Simulation summary

TaSi7C3Ge5 in R3m | PET-MAD-S 1.6 (machine-learned potential) (remark: without LO-TO splitting) | highest phonon wavenumber at q = 0 (without LO–TO splitting): 760 cm^-1